Task: estimate the PBE result for orthorhombic rubidium lanthanum zirconium oxide (RbLaZr₂O₆) [Amm2].
Answer: crystal density 5.688 g/cm³, average nearest-neighbor distance 2.204 Å, lattice parameter along the a axis 8.388 Å, b-axis length 5.887 Å, length of lattice vector c 5.945 Å and mean distance between the rubidium site and the 20 closest atoms 3.303 Å